{"compound": "3C-SiC", "system": "Ag dopant on a Si site, in its lowest form at each charge", "method": "DD-r2SCAN", "remark": "the spin is unsure; not checked against measurements", "lowest principal value of the elastic dipole (positive if it expands the crystal) (charge -1, Fermi level at the valence band top) [eV]": 11.0, "middle principal value of the elastic dipole (positive if it expands the crystal) (charge -1, Fermi level at the valence band top) [eV]": 11.0, "highest principal value of the elastic dipole (positive if it expands the crystal) (charge -1, Fermi level at the valence band top) [eV]": 18.8}
{"compound": "baddeleyite-type HfO₂", "system": "Cu-Sc pair (Cuᵢ–Sc_Hf), in its lowest form at each charge", "method": "r²SCAN", "remark": "not checked against measurements", "lowest principal value of the elastic dipole (positive if it expands the crystal) (charge 0) [eV]": 2.3, "middle principal value of the elastic dipole (positive if it expands the crystal) (charge 0) [eV]": 5.0, "highest principal value of the elastic dipole (positive if it expands the crystal) (charge 0) [eV]": 10.8}
{"compound": "alpha-quartz SiO2", "space_group": "P3221", "system": "P on Si's site next to S on O's site, in its lowest form at each charge", "method": "r²SCAN", "remark": "not checked against measurements", "lowest principal value of the elastic dipole (positive if it expands the crystal) (charge -1, Fermi level at the valence band top) [eV]": 5.0, "middle principal value of the elastic dipole (positive if it expands the crystal) (charge -1, Fermi level at the valence band top) [eV]": 6.4, "highest principal value of the elastic dipole (positive if it expands the crystal) (charge -1, Fermi level at the valence band top) [eV]": 13.1}